1. rhombohedral Mg2Zn3S2Te3 (No. 160): DFT-HSE06 theoretical direct gap Eg,dir 1.610 eV
2. chalcopyrite MgSiAs2: HLE17 median energy of optical excitations 4.677 eV
3. TiMnAg6 (P4/mmm): MACE-MPA-0 (machine-learned potential) compression modulus 85 GPa
4. CBr2Se4 (Pna21), +0.75% uniaxial strain along [010]: rVV10 (remark: doubtful: it relaxed to a cell whose proportions differ from the given one's by over 8%) direction-averaged hole mass mh (harmonic mean) 3.048 m0, strain energy per atom 0.066 meV per atom, stress along the uniaxial loading direction (positive for tension) 0.097 GPa
5. orthorhombic RuRh4Ni (No. 38): MVS density of states N(E) averaged over approximately EF ± 0.2 eV 1.396 states/eV per atom, spin polarization around the Fermi energy 5.98 %, largest on-site spin moment 0.813 μ_B
6. BaZrSe3 (I4/mcm): WC theoretical VBM–CBM gap 0.61 eV
7. La2AgAuSn4 (Amm2): SG4 ΔHf -0.62 eV atom⁻¹
8. Cr3Ni2 (P4/mmm): DFT-r2SCAN (remark: doubtful) compression modulus 157 GPa
9. tetragonal Cu2ZnGeTe4 (No. 121), [001]–[100] shear strain: +1.12%: PET-OMAD-S (machine-learned potential) strain energy per atom 0.337 meV per atom, tangential stress 0.353 GPa
10. tetragonal Pt5CuP (No. 123): PET-OMat-S (machine-learned potential) (remark: without LO-TO splitting) maximum zone-center phonon frequency (no LO-TO splitting) 323 cm^-1
11. MgZr3Ir2NiIn2 (Amm2): DFT-r2SCAN Debye temperature derived from elastic moduli 283.2 K
12. chalcopyrite CdSiAs2 (No. 122), -1% [001] uniaxial strain: DFT-r2SCAN direction-averaged hole mass mh (harmonic mean) 0.160 m0, strain energy per atom 0.407 meV per atom, stress along the uniaxial loading direction (positive for tension) -0.484 GPa